First-principles data

According to AM05, Sb substituting for Ge in YAlGeO5 (Pbam) (1 in 4) has a total spin moment per cell of 1 μB and a largest on-site spin moment of 0.244 μB. According to LDA+U, an indium atom occupying a nickel lattice site (In$_\text{Ni}$) in O1-NiO$_{2}$ (P$\bar{3}$m1) (1 in 9) has a total spin moment per cell of 1.001 μB and a largest on-site spin moment of 0.158 μB. According to DFT-PBEsol, a neutral fluorine vacancy (V$_\text{F}$) (1-fold site) in BaAg$_{2}$TiF$_{8}$ (P2/m) (36-atom cell) has a total spin moment per cell of 0.937 μB and a largest on-site spin moment of 0.318 μB. According to LDA+U, a neutral oxygen vacancy (V$_\text{O}$) (site 3 of 3) in K$_{6}$Fe$_{2}$O$_{5}$ (Cm) (26-atom cell) has a total spin moment per cell of 0.005 μB and a largest on-site spin moment of 3.659 μB. At the DFT-PBEsol level, a neutral fluorine vacancy (V$_\text{F}$) (4-fold site) in AgNi$_{2}$GaF$_{8}$ (Cmmm) (24-atom cell) shows a total spin moment per cell of 7 μB and a largest on-site spin moment of 1.644 μB. According to B1WC, a manganese atom occupying a silicon lattice site (Mn$_\text{Si}$) (next to 3 Ge and 1 Sn) in Sn$_{5}$Ge$_{4}$Si$_{3}$ (P3m1) (1 in 9) (remark: doubtful: the moment doesn't fit the electron count, so bands are partly filled on this k-mesh) has a total spin moment per cell of 4.499 μB and a largest on-site spin moment of 4.193 μB. At the DFT (r2SCAN) level, As substituting for S in Al2SSe2 (I41md) (1 in 6) shows a total spin moment per cell of 1 μB and a largest on-site spin moment of 0.429 μB. According to PBEsol+U, Te substituting for S in RbCrS2O8 (P-3) (1 in 6) has a total spin moment per cell of 8.999 μB and a largest on-site spin moment of 2.891 μB. At the HSE06+D3(BJ) level, a mercury atom occupying a gallium lattice site (Hg$_\text{Ga}$) (site 1 of 3) in m-GaTe (1 in 18) shows a total spin moment per cell of 1 μB and a largest on-site spin moment of 0.220 μB. According to DFT-PBEsol, a cobalt atom occupying an iron lattice site (Co$_\text{Fe}$) in FeAsO$_{4}$ (C2) (1 in 4) has a total spin moment per cell of 1 μB and a largest on-site spin moment of 3.683 μB. At the MS-B86bl level, a titanium substitutional (Ti$_\text{Na}$) in body-centered cubic Na (1 in 32) (remark: doubtful) shows a total spin moment per cell of 3.669 μB. According to DFT (LDA), B substituting for Pt (site 1 of 3) in PtS (P42/m) (1 in 16) (remark: doubtful) has a total spin moment per cell of 0.309 μB and a largest on-site spin moment of 0.072 μB. According to TASK, Ba$_{3}$Mn$_{3}$Zn$_{3}$Se$_{8}$S (Cm) (far pair) (remark: not the ground state) has a total spin moment per cell of 29.99 μB and a largest on-site spin moment of 4.596 μB. At the DFT-PBEsol level, a neutral lutetium vacancy (V$_\text{Lu}$) in KLuO$_{2}$ (P6$_{3}$/mmc) (32-atom cell) (remark: doubtful: the moment doesn't fit the electron count, so bands are partly filled on this k-mesh) shows a total spin moment per cell of 2.893 μB and a largest on-site spin moment of 0.408 μB. At the r2SCAN+rVV10 level, a neutral zinc vacancy (V$_\text{Zn}$) (site 3 of 3) in ScZn$_{3}$GaO$_{6}$ (R3m) (33-atom cell) shows a total spin moment per cell of 2 μB and a largest on-site spin moment of 0.439 μB. At the DFT-PBEsol level, a manganese atom occupying an iron lattice site (Mn$_\text{Fe}$) in K$_{2}$FeC$_{4}$O$_{4}$ (Fddd) (1 in 4) shows a total spin moment per cell of 1 μB and a largest on-site spin moment of 0.153 μB.